First-principles data

We ran r2SCAN on Ru on Sc's site in ScAl7N8 in Cm (an ordered alloy) (remark: the spin is unsure) and found that its m_loc(Ru), q = +2, PAW-sphere projection is 0.64 μ_B, its m_loc(Ru), q = 0, PAW-sphere projection is 0.67 μ_B and its m_loc(Ru), q = -2, PAW-sphere projection is 2.07 μ_B.

We ran LAK + Boltzmann transport with a constant mean free path on Zr6CuBi2 intermetallic in P-62m, No. 189 (r2SCAN-optimized geometry) (remark: the same calculation in r2SCAN missed its lab check; so anisotropic that a polycrystal's value can lie far from the mean) and found that its apparent charge-carrier density from the modulus of the mean Hall constant at 295 K is 0.513 ×10²² cm⁻³ and its 295 K Hall mobility per nm of MFP is 6.14 cm²/(V s).

When Ag solute at the bcc Mo Σ5 (001) twist grain boundary (A = 0.99 nm² per solute) is calculated with PBEsol (remark: only its sign in r2SCAN was checked against measurements), the Rice-Wang ΔW_sep per solute, most favorable free-surface site on either side of the fracture (< 0 embrittling) is -1.66 eV.

When interstitial H near the pseudomorphic Al0.25Ga0.75N/GaN(0001) interface (Ga-polar (0001) GaN/Al0.25Ga0.75N interface #1, site 5.3 Å into GaN, 1-fold coordinated to N at q = +1, 3-fold to Ga at q = -1) is calculated with HSE06 (remark: one site in one model; one charge is only metastable; this method missed its lab check; includes rebonding), the optical (vertical) defect level for charge 0 → +1, referenced to the valence band edge of GaN is 0.04 eV, the E_rel (q: 0 → +1, after the vertical transition) is 3.68 eV and the total mass-weighted displacement, +1/0 is 7.4 amu^½ Å.

When a Zn atom (bonded to 4 O; 2.51 Å from the defect) at interstitial H (charge -1; as H on metal; nearest metals Ga at 1.6 Å, Zn at 2.5 Å, Ga at 2.7 Å, In at 2.9 Å and In at 3.3 Å) in amorphous In-Ga-Zn oxide (In:Ga:Zn = 1:4:1) is calculated with LAK on r2SCAN geometries (remark: such values missed their lab check; a learned potential made the glass; usually not the lowest form at this charge), the C_Q (e²qQ/h) of ⁶⁷Zn is -24.0 MHz.

When Al0.67Sc0.33N (wurtzite), Ti content 12.5% of cation sites, compensating cation vacancies 4.17% of cation sites (cell and ions relaxed to zero stress, one Al24Sc16Ti6N48 SQS cell, single ferroelectric domain) is calculated with r2SCAN+rVV10, the clamped-ion term e33^(0) is -0.37 C/m2, the piezoelectric tensor component e33, internal-displacement contribution is 3.95 C/m2 and the clamped-ion elastic modulus C33 is 336 GPa.

We ran HSE06 (relaxed in HSE06) on an O vacancy in amorphous Ga-Zn oxide (Ga:Zn = 2:1) (168-atom sample no. 3, Fermi level at the conduction band minimum, against ½O2) (remark: a learned potential made the glass; not checked against measurements) and found that its formation plus migration energy for long-range diffusion, from the lowest-energy site, charge state +2 is 4.98 eV.

When the reaction O-H* + HfCp(OMe)3 → O-Hf(OMe)3* + CpH (HfCp(OMe)3 = (cyclopentadienyl)trimethoxohafnium) on amorphous Ta2O5 with 4.7 OH per nm² (1.27 nm² cell) is calculated with optB88-vdW//r2SCAN+rVV10 (remark: r2SCAN+rVV10 missed its lab check on barriers; includes a rearrangement of the surface; one patch of a glass that a learned potential made; the slab has a lower form), the activation barrier from the adsorbed state is 0.74 eV.